DFT results

- homogeneous gas reaction in which MoI$_{4}$ and AlH$_{3}$ swap ligands to yield MoHI$_{3}$ and AlH$_{2}$I: ωB97X-D3(BJ) r(Mo–H) for the bond formed in the first product 1.65 Å, MBO of the newly formed Mo–H bond in product 1 0.97, charge on Mo in the first product from Hirshfeld population analysis 0.36 e, length of the newly formed Al–I bond in the second product 2.45 Å, Mayer bond order of the new Al-I bond in the second product 1.20, Hirshfeld atomic charge of Al in the second reaction product 0.46 e
- aluminium in No. 225, Mo_Al-H_i pair, supercell with 108 lattice sites: r2SCAN distance between the molybdenum and hydrogen atoms in the most energetically favorable arrangement found 1.75 Å
- gas-phase ligand exchange MoHCp(CO)3 + AlH3 → MoH2(CO)3 + AlH2Cp: ωB97X-D3(BJ) (remark: a species has a lower, rearranged form) r(Mo–H) for the bond formed in the first product 1.68 Å, MBO of the newly formed Mo–H bond in product 1 0.84, charge on Mo in the first product from Hirshfeld population analysis 0.38 e
- reactant complex of the gas-phase protolysis MoH2Cp2 + HCl → MoHCp2Cl + H2, singlet spin state: ωB97X-D3(BJ) d(Mo–H) for the bond broken by the reaction 1.68 Å, MBO(Mo–H) for the bond broken during the reaction 0.81, d(H–Cl) for the bond broken by the reaction 1.32 Å, MBO(H–Cl) for the bond broken during the reaction 0.88, r(Mo–Cl) for the bond made in the reaction 3.91 Å, Mayer bond order (MBO) of the Mo–Cl bond created during the reaction 0.04
- transition state of the gas-phase ligand exchange MoH2Cp2 + Zn(C2H5)2 → MoH(C2H5)Cp2 + ZnH(C2H5), via the spin-singlet route: ωB97X-D3(BJ) r(Mo–H) for the bond being broken 1.73 Å, Mo-H Mayer bond order (breaking bond) 0.72, r(Zn–C) for the bond being broken 2.05 Å, Zn-C Mayer bond order (breaking bond) 0.79, r_Mo–C (forming bond) 2.93 Å, forming-bond Mo-C Mayer BO 0.19
- homogeneous gas reaction in which MoOCl$_{3}$ and Si$_{2}$H$_{6}$ swap ligands to yield MoH(O)Cl$_{2}$ and SiH$_{3}$SiH$_{2}$Cl: ωB97X-D3(BJ) r(Mo–H) for the bond formed in the first product 1.66 Å, MBO of the newly formed Mo–H bond in product 1 0.95, charge on Mo in the first product from Hirshfeld population analysis 0.72 e, length of the newly formed Si–Cl bond in the second product 2.06 Å, Mayer bond order of the new Si-Cl bond in the second product 1.11, Hirshfeld (stockholder) charge on the reaction-centre Si of the second product 0.25 e
- gaseous MoH(CO)2⁻, triplet, anion of: dicarbonylhydridomolybdenum: ωB97X-D3(BJ) (remark: a ground state's spin is unsure) d(Mo–H) 1.915 Å, Mo–C interatomic distance (central atom to ligand) 1.913 Å, ∠C–Mo–C 70 °, angle subtended at Mo by C and H 145 °
- transition state of the gas-phase protolysis MoH2Cp2 + N2H4 → MoH(NH2NH)Cp2 + H2, step 1 of 2 along the singlet reaction coordinate: ωB97X-D3(BJ) d(Mo–H) for the bond broken by the reaction 2.54 Å, MBO(Mo–H) for the bond broken during the reaction 0.70, d(H–N) for the bond broken by the reaction 1.07 Å, MBO(H–N) for the bond broken during the reaction 0.82, r(Mo–N) for the bond made in the reaction 2.23 Å, Mayer bond order (MBO) of the Mo–N bond created during the reaction 0.55